DFT results

## Sc$_{2}$MnS in #63
DFT-r2SCAN results
calculated band gap: 0.00 eV

## SiBiSe3 in R-3
B1WC results
calculated band gap: 1.49 eV

## ScHSSe in #36, biaxially strained by +3% in the (010) plane
HSE06+D3(BJ) results
energy at which optical absorption first reaches 10 per micrometre: 3.132 eV
reflectance at 589 nm: 18.05 %
RI at 589 nm: 2.478
absorption index k at 589 nm: 0.000
RI at 193 nm: 1.690
absorption index k at 193 nm: 1.410

## DyAgSe2 in R-3m
HISS results
magnetization M: 1.25 μB/atom

## MgHgSn$_{2}$P$_{4}$ in #82
DFT-PBEsol results
lowest optical-branch frequency at the BZ center (negative for an imaginary mode): 49.60 cm-1

## Sc$_{6}$Ag$_{2}$Ga$_{3}$Sn in #107
DFT-HSE06 results
calculated band gap: 0.00 eV

## Cu$_{3}$AgPb$_{2}$Te$_{6}$ in #1
DFT-r2SCAN results
a-axis length: 7.637 angstrom
length of lattice vector b: 7.649 angstrom
unit cell dimension c: 7.723 angstrom
density: 6.614 g/cm³
mean nearest-neighbour (NN) spacing: 2.642 angstrom
shortest Te nearest-neighbour distance: 2.547 angstrom

## MnFePtNi$_{9}$ in #99
PET-OMat-S (machine-learned potential) results
enthalpy of formation: -0.09 eV/atom

## Nb8Re in I4/mmm
DFT-PBEsol results
density of electronic states g(E) within roughly 0.2 eV on either side of the Fermi level: 1.091 states/eV per atom

## La$_{2}$Ni$_{4}$InSi$_{3}$ in #115
WC results
density of electronic states g(E) within roughly 0.2 eV on either side of the Fermi level: 0.711 states/eV per atom

## MnNi$_{6}$Zn in #123
MS1 results
magnetization M: 0.82 μB/atom

## C$_{10}$H$_{6}$S$_{2}$ in #2, under 4 GPa pressure
rVV10 results
remark: without LO-TO splitting
highest optical phonon frequency at Γ: 3208 cm-1

## In$_{2}$Ga$_{3}$AlAs$_{6}$ in #21, (001) biaxial strain, ε$_{∥}$ = +3%, ε$_{⊥}$ = 0
GW (G0W0 from HSE06) results
calculated smallest valence-to-conduction band gap at the same k-point: 0.790 eV

## La$_{2}$AsBi in #123, in the unit cell of Y$_{2}$AsBi
MACE-MPA-0 (machine-learned potential) results
C$_{44}$: 19.90 GPa
VRH Poisson's ratio: 0.310
longitudinal sound speed in the polycrystalline material: 4.375 km s⁻¹
transverse wave speed c$_{T}$ in a polycrystalline solid: 2.296 km s⁻¹
θ$_{D}$ from the mean sound velocity: 250.3 K

## Ni$_{2}$AgS$_{4}$ in #227
DFT-PBEsol results
volume per atom: 16.4 Å3/atom

## Pb$_{5}$SnS$_{3}$Te$_{3}$ in #156, uniaxially strained by -1.2% along [0001]
DFT-r2SCAN results
volume per atom: 30.0 Å3/atom

## RbCr$_{5}$S$_{8}$ in #12
DFT-PBEsol results
calculated band gap: 0.00 eV

## CuGaTi$_{2}$O$_{6}$ in #146, biaxially strained by -2.4% in the (10$\bar{1}$0) plane
DFT-PBEsol results
remark: doubtful
electron band mass: 2.49 m_e

## HfZrS2Se2 in Cm
DD-RSH-CAM results
calculated band gap: 1.45 eV

## Pd$_{2}$In$_{3}$ in #164, biaxially strained by -2.4% in the (0001) plane
CHGNet 0.3.0 (machine-learned potential) results
strain energy E$_{s}$: 3.492 meV per atom
avg. in-plane stress (+ = tension): -1.260 GPa

## NiIn2SnO6 in R3
r2SCAN+rVV10 results
remark: doubtful
orientationally averaged effective hole mass (harmonic average): 2.283 m_e

## LuFeGa$_{5}$ in #123
HSE03 results
calculated band gap: 0.00 eV

## HgReF$_{6}$ in #148
DFT-PBEsol results
reflectance at 589 nm: 2.485 %
RI at 589 nm: 1.374
absorption index k at 589 nm: 0.002
RI at 193 nm: 1.293

## PbB$_{2}$O$_{4}$ in #66
DFT-r2SCAN results
energy at which optical absorption first reaches 10 per micrometre: 3.610 eV
reflectance at 589 nm: 11.40 %
RI at 589 nm: 2.019
absorption index k at 589 nm: 0.000
RI at 193 nm: 2.409
absorption index k at 193 nm: 0.748

## MnGe$_{2}$O$_{5}$ in #2
MACE-MPA-0 (machine-learned potential) results
remark: not the ground state
VRH shear modulus G: 63.13 GPa
modulus of elasticity (Hill average): 161.6 GPa
VRH Poisson's ratio: 0.280
longitudinal sound speed in the polycrystalline material: 6.309 km s⁻¹
transverse wave speed c$_{T}$ in a polycrystalline solid: 3.487 km s⁻¹
θ$_{D}$ from the mean sound velocity: 517.0 K

## SrMg$_{4}$O$_{5}$ in #12
PET-OMat-S (machine-learned potential) results
volume per atom: 11.7 Å3/atom

## BeMg$_{3}$TeS$_{3}$ in #38
DFT-PBEsol results
ε$_{s}$: 7.6

## CeRuCo in Imma
DFT-PBEsol results
remark: doubtful
a-axis length: 4.725 angstrom

## Cu$_{2}$ZnGaTe$_{4}$ in #82
SevenNet-l3i5 (machine-learned potential) results
remark: without LO-TO splitting
highest optical phonon frequency at Γ: 193 cm-1

## Hf$_{2}$PtSe$_{3}$Te$_{3}$ in #8, uniaxially strained by +1.6% along [100]
HSE06+D3 results
volume per atom: 26.8 Å3/atom

## MgZnTe2 in Pmn21, +1% uniaxial strain along [100]
DFT-PBEsol results
volume per atom: 30.6 Å3/atom

## Ba$_{2}$FeNbO$_{6}$ in #225
DFT (LDA) results
magnetization M: 0.47 μB/atom